Calculated properties

Compound & Case & Theory & Remark & Final-state (screening) part of the O 1s shift (relative to the same atom without the defect) [eV] \\
\hline
Al2O3 on SiO2 (both amorphous) & O atom (bonded to 2 Si at 1.61 to 1.62 Å with an angle of 122°; 3.4 Å from the defect's centre; 1.7 Å into the amorphous SiO2 from the interface) at interstitial H (charge -1; 3.8 Å into the amorphous SiO2 from the interface) in a stack & PBEsol ΔSCF on HSE06 geometries & atoms' shifts narrowly missed their lab check; one small model of the interface; atoms move off their sites & -0.01 \\